Simulation summary

RhHg2 (space group P4/mmm) was studied in DFT (PBE), where its D_calc equals 12.70 g/cm³, its cohesive energy equals 2.04 eV atom⁻¹ and its DOS at E_F equals 0.35 per eV per atom.
Sc2CBr2 (space group P-3m1, trigonal) was studied in optB86b-vdW, where its net spin moment equals 0.0 μB/atom.
Na3Sm2Er3Cl18 (space group P-6) was studied in r2SCAN+rVV10, where its E_form equals -2.6 eV atom⁻¹.
Pd2CsSi2 (space group I4/mmm, tetragonal) was studied in DFT (PBE), where its E_form equals -0.3 eV atom⁻¹.
Within DFT (r2SCAN), Pt2YB (space group P6_222, hexagonal) is found to have a volume per atom of 16 Å3/atom.
CdTlAsS3 (space group C2/m, monoclinic) was studied in r2SCAN+rVV10, where its E_form equals -0.5 eV atom⁻¹.
InZrPd2 (331) (space group Fm-3m, cubic) was studied in DFT (r2SCAN), where its E_vac − E_F equals 4.3 eV.
Rh3Ni2La5 (space group Immm, orthorhombic) was studied in r2SCAN+rVV10, where its E_form equals -0.5 eV atom⁻¹.
Ag5CuPd2 (space group I4mm, tetragonal) (ISPIN = 1) was studied in DFT (r2SCAN), where its volume per atom equals 16 Å3/atom.
SnS with dopant densities of 10^20.1 cm⁻³ for Na and 10^19.8 cm⁻³ for Sb after growth at 420 °C with anion share 1 was studied in HSE (33% exact exchange) defect energies in mass action (remark: in holes, at the solubility limit), where its log₁₀ of the upper limit on doping in cm⁻³ equals 19.21.
Within VASP (PBE, half hole), the NH-bridged dimer HS–Si(O)–NH–Si–Cl with +0.5% applied strain is found to have a N 1s CLS of -0.92 eV and a Si 2p XPS shift of the right-hand atom of 1.42 eV.
Within DFT (PBE), ZrN (B1) at N richness 0.5 is found to have an average surface energy of 1.48 J/m2 and an average surface stress f of 2.99 N/m.
Within VASP (PBEsol with hybrid band edges), Na-doped SnS (10^18.8 cm⁻³) grown at 400 °C with an anion share of 0.9 is found to have a log10 hole carrier concentration (cm-3) of 18.91, an acceptor transition level relative to the VBM of 0.00140 eV and a supersaturation (μ − μ_sat) of -0.328 eV.
Within DFT (r2SCAN), ReMoAlO8 (space group P3m1, trigonal) is found to have a D_calc of 4.47 g/cm³, a signed distance to the hull of all other phases (positive above) of 8 meV/atom and a cohesive energy of 5.80 eV atom⁻¹.
Within r2SCAN+rVV10, ZnGa2I4 (space group P21) is found to have a D_calc of 4.81 g/cm³, a signed distance to the hull of all other phases (positive above) of 68 meV/atom and a cohesive energy of 2.37 eV atom⁻¹.
Within r2SCAN+rVV10, TiNiSi-type SnPtLa is found to have an E_form of -1.2 eV atom⁻¹.
Ni2HfSi2 (112) (space group I4/mmm, tetragonal) (ISPIN = 1) was studied in DFT (r2SCAN), where its surface formation energy equals 2.1 J/m2.
GaFe5Si4 (space group R-3m, rhombohedral) was studied in DFT (r2SCAN), where its D_calc equals 7.37 g/cm³, its signed distance to the hull of all other phases (positive above) equals 47 meV/atom, its cohesive energy equals 4.68 eV atom⁻¹ and its DOS at E_F equals 0.16 per eV per atom.
CuThGe (10-12) (space group P6_3/mmc, hexagonal) was studied in RPBE, where its oxygen adsorption energy calculated with the RPBE functional equals -2.67 eV.
Within DFT (r2SCAN), NiLaSi2 (001) (space group Cmcm, orthorhombic) (ISPIN = 1) is found to have a surface formation energy of 1.4 J/m2.
Within DFT (r2SCAN), MgMo2O7 (magnesium dimolybdate) (space group P2_1/c, monoclinic) is found to have a net spin moment of 0.0 μB/atom.
a 2:1 CN:Sb mixed monolayer on the carbon face of cubic (3C) SiC(111) strained by −1% was studied in DFT (PBEsol), where its ΔE_graft equals 0.475 eV per site.
Pd-on-Pd(100) growth (substrate temperature 350 K, deposition rate 0.003 ML/s) was studied in DFT (PBE), where its diffusion barrier on the terrace equals 0.730 eV and its activation barrier for downward interlayer transport equals 0.856 eV.
Within VASP (PBE), a 20 µm thick 3C-C layer with a doping concentration of 2 × 10¹⁵ cm⁻³ (remark: an upper limit) is found to have a log10 tunnel current at BV of -20 A/cm².
Sn3SrS4 (space group R3, rhombohedral) was studied in r2SCAN+rVV10, where its volume per atom equals 26 Å3/atom.
Sn2AuPd (space group Pnnm, orthorhombic) was studied in DFT (r2SCAN), where its volume per atom equals 21 Å3/atom.
RhNa3F6 (space group P2_1/c, monoclinic) was studied in hybrid DFT (HSE06), where its theoretical band-gap energy equals 4.7 eV.
Hf7N8 (space group R-3m, rhombohedral) was studied in DFT (r2SCAN), where its D_calc equals 12.71 g/cm³, its cohesive energy equals 7.34 eV atom⁻¹ and its DOS at E_F equals 0.082 per eV per atom.
Be4Ni2C (space group I4/mmm, tetragonal) was studied in DFT (r2SCAN), where its net spin moment equals 0.0 μB/atom.
Within DFT (r2SCAN), Al12Os (100) (space group Im-3, cubic) is found to have an E_vac − E_F of 4.0 eV.
Within our DFT code (r2SCAN), the La/2-layer AlP/GaP(110) stack is found to have a Φ_Bn of 1.21 eV.
Within r2SCAN+rVV10, IrLaAs (110) (space group I4_1md, tetragonal) is found to have a surface formation energy of 1.3 J/m2.